| Compound | Symmetry | System | Method | Remark | ²⁵Mg isotropic hyperfine coupling constant [MHz] | ²⁵Mg axial hyperfine parameter b (A∥ = a + 2b) [MHz] |
|---|---|---|---|---|---|---|
| polar orthorhombic HfO2 | Pca21 | Mg replacing Hf paired with an O-site vacancy (Mg_Hf–V_O), charge +1, spin 1/2, on the O site with 3 Hf at a mean 2.10 Å, about C1 symmetry, nucleus: Mg with 6 O at 2.05 to 2.27 Å, part of the defect, 2.24 Å from the atom with the most spin | DD-PBE0 on HSE06 geometries | this charge is never the stable one; the electron may be partly the host's own; the isotropic part lacks core polarization | 1.57 | -0.27 |
| MgO | Fm-3m | Pd on Mg's site, charge 0, spin 1, about Oh symmetry, nucleus: Mg with 6 O at 2.10 to 2.11 Å, 2.98 Å from the atom with the most spin, mean of 12 alike | PBEsol on HSE06 geometries | the isotropic part lacks core polarization | 0.40 | -0.12 |
| beta-Ga2O3 | C2/m | Mg replacing Ga paired with the Ga self-interstitial (Mg_Ga–Ga_i), charge +1, spin 1/2, on the Ga site with 6 O at a mean 2.00 Å, about C1 symmetry, nucleus: Mg with 6 O at 2.01 to 2.17 Å, part of the defect, 3.22 Å from the atom with the most spin | DD-PBE0 on HSE06 geometries | this charge is never the stable one; the isotropic part lacks core polarization | 0.09 | -0.10 |
| h-BN | P63/mmc | Mg on B's site next to O on N's site, at the measured lattice, charge +1, spin 1/2, about Cs symmetry, nucleus: Mg with 1 O at 1.95 Å and 3 N at 1.95 to 2.12 Å, part of the defect, 1.95 Å from the atom with the most spin | PBEsol on HSE06 geometries | the isotropic part lacks core polarization | 6.73 | -0.61 |
| AsGa | - | Mg replacing Ga paired with an As-site vacancy (Mg_Ga–V_As), charge +1, spin 1/2, about C3v symmetry, nucleus: Mg with 3 As at 2.55 to 2.56 Å, part of the defect, 4.09 Å from the atom with the most spin | DD-PBE0 on HSE06 geometries | this charge is never the stable one; not fully relaxed; the isotropic part lacks core polarization | -4.66 | -1.22 |